crystal & symmetry & functional & volume [Å³ per atom] \\
\hline
Sc$_{2}$W & #139 & rMS-RPBEl & 21.5 \\
BaSrAgBi & F-43m & PET-MAD-S 1.6 (machine-learned potential) & 35.4 \\